Calculated properties

We ran r2SCAN meta-GGA on MgBe2(PO4)2 (C2/c, no. 15) and found that its volume is 11 Å^3/atom.